Crystal, Space group, System, Functional, Smallest-magnitude principal value of the ¹³C hyperfine tensor [MHz], Intermediate-magnitude principal value of the ¹³C hyperfine tensor [MHz], Largest-magnitude principal value of the ¹³C hyperfine tensor [MHz], Core spin-polarisation contribution to the ¹³C Fermi contact term [MHz]
C (carbon), "Fd-3m, no. 227", "nearest-neighbor B_C–O_C pair, charge 0, spin 1/2, about Cs symmetry, nucleus: C with 4 C at 1.53 to 1.55 Å, 2.32 Å from the atom with the most spin, mean of 2 alike", hybrid DFT (HSE06), 37.0, 37.4, 50.9, -3.82
4H-SiC, P63mc, "Be on Si's site next to Be on Si's site, 4H polytype, charge -1, spin 1/2, on the hexagonal site of Si and the hexagonal site of Si, about C1 symmetry, nucleus: C with 4 Si at 1.88 to 1.93 Å, 2.96 Å from the atom with the most spin", hybrid DFT (HSE06), 5.53, 5.85, 27.0, -7.89